{"formula": "AlGaN2", "sg": "P3m1", "case": "(11-20) surface, 7.9 Å film", "xc": "LDA", "E_vac − E_VBM [eV]": 5.97}
{"formula": "KCuO2 (potassium cuprate(III))", "case": "(100) slab, thickness ~9 Å, Cs replacing the outermost K atoms", "xc": "GGA-PBEsol", "E_vac − E_VBM [eV]": 3.31}
{"formula": "Cd2HgTe3(100) surface", "sg": "Imm2, #44", "case": "9.2 Å thick", "xc": "GGA-PBEsol", "E_vac − E_VBM [eV]": 5.14}
{"formula": "Al2MoO6(100) surface", "sg": "P42/mnm, #136", "case": "6.7 Å thick", "xc": "MS1", "E_vac − E_VBM [eV]": 7.26}